According to PBEsol on HSE06 geometries, Ge-site Ti (Ti_Ge) in α-quartz GeO2 (charge +1, spin 1/2, about C1 symmetry, nucleus: Ge with 4 O at 1.71 to 1.85 Å, 1.85 Å from the atom with the most spin) (remark: a lower, rearranged state exists; the isotropic part lacks core polarization) has an isotropic ⁷³Ge hyperfine coupling a of 9.38 MHz and an axial ⁷³Ge hyperfine coupling b (A∥ = a + 2b) of 0.25 MHz. At the HSE06 level, a C interstitial defect (C_i) in diamond-cubic Ge (at the measured lattice, charge +1, spin 1/2, about C2v symmetry, nucleus: Ge with 4 Ge at 2.44 to 2.45 Å, 7.31 Å from the atom with the most spin, mean of 4 alike) (remark: the isotropic part lacks core polarization) shows an isotropic ⁷³Ge hyperfine coupling a of -1.32 MHz and an axial ⁷³Ge hyperfine coupling b (A∥ = a + 2b) of -0.23 MHz.